DFT results

At the HSE06 on r2SCAN geometries level, an O atom (bonded to 3 Ga; 2.83 Å from the defect) at interstitial H (charge -1; as H on metal; nearest metals Zn at 1.7 Å, Ga at 1.7 Å, Zn at 2.7 Å, Zn at 3.0 Å and Zn at 3.1 Å) in amorphous Ga-Zn oxide (Ga:Zn = 1:2) (remark: such values missed their lab check; a learned potential made the glass; usually not the lowest form at this charge) shows a ¹⁷O C_Q of 4.53 MHz.
According to HISS, an In dangling bond (backed by two As and one O) near the interface of Al2O3 on In-terminated InAs(001) (0.5 Å into the InAs from interface 2, the lower cation-terminated (001) face of InAs against Al2O3, Fermi level at the VBM of InAs, against H2 molecules) (remark: one site in one model; not checked against measurements) has a formation energy relative to the H-passivated site (q = 0) of 0.37 eV.
According to r2SCAN+rVV10, the band of the twist of SiH2 bonded to two O (mixed with the torsion of OH bonded to Si; one mode per cell) at the reacting site after the step O-SiH2(NEt2)* + H2O → O-SiH2(OH)* + HNEt2 (earlier: SiH2(NEt2)2 binds at O-H and loses NEt2 as HNEt2) on InGaZnO4 (amorphous, surface OH: 6.9 nm⁻²) (cell covering 1.2 square nanometres) (remark: not checked against measurements; one small patch, and a learned potential made the glass; the product may have lower forms) has an infrared band strength per cell for out-of-plane polarisation of 1.2 km/mol.
According to r2SCAN+rVV10, β-Si3N4(10-10) with 4.5 NH2 and 4.5 NH per nm², after replacing 0.8 NH2 per nm² by Br (1.32 nm² cell) has a ⟨q_Bader⟩ before modification, surface Si sites taking up 1 added Br of 3.21 e, an average Bader charge on surface Si atoms with 1 added Br, after surface modification of 3.11 e, an initial mean bond distance to back-bonded N neighbors, intact bonds, for surface Si that takes up 1 added Br of 1.733 Å and a mean d(Si–N) of intact back bonds, post-modification, surface Si with 1 added Br of 1.715 Å.
According to ωB97M-V/C-PCM//B3LYP-D4, F⁻-mediated splitting of Si(OSiH3)F2-OSiH3 (SiO2 model cluster) at its Si–O bond under aqueous conditions (microsolvated by 4 extra waters, 1 mol/L etchant, associative route) (remark: this method missed its lab check) has a Gibbs free energy of the third intermediate (adduct) relative to the separated reactants at 25 °C of 20.0 kJ/mol and a Gibbs energy ΔG of the post-reactive complex relative to the reactants at infinite separation (25 °C) of -3.6 kJ/mol.
According to optB88-vdW//rev-vdW-DF2, CH3/NbSi2(10-12) (Si-terminated, Si precoverage 11.7 nm⁻²) (1.53 nm² of surface per periodic cell) (remark: the same calculation in rev-vdW-DF2 missed its lab check on clean surfaces; the layer has a lower arrangement that the search missed) has an adsorption energy E_ads (negative = bound) of -2.82 eV and a change in adsorption energy relative to the clean surface (positive = weaker binding) of -0.34 eV.
According to r2SCAN on HSE06 geometries, a Bi substitutional on Zr (Bi_Zr) in baddeleyite (zirconia) (charge 0, spin 1/2, about C1 symmetry, nucleus: Bi with 7 O at 2.13 to 2.43 Å, part of the defect and with the most spin) (remark: this charge is never the stable one; the isotropic part lacks core polarization) has an isotropic ²⁰⁹Bi hyperfine coupling a of 28380 MHz and a b for ²⁰⁹Bi (A∥ = a + 2b) of 22.9 MHz.
According to PBE0-D3(BJ)/SMD//B3LYP-D4, Si-H bond oxidation by H2O2 in water (SiGe cluster model SiH(GeH3)(OH)-H) (explicit solvation by 3 extra waters, 1 molar etchant, oxidation in more than one elementary step) (remark: this method missed its lab check; in ωB97M-V/SMD it lies below a neighboring minimum, so is no barrier from that side) has a relative Gibbs free energy of TS1 (Si-O bond forming and 2 H transfers, 25 °C, separated reactants set to zero) of 70.2 kJ/mol.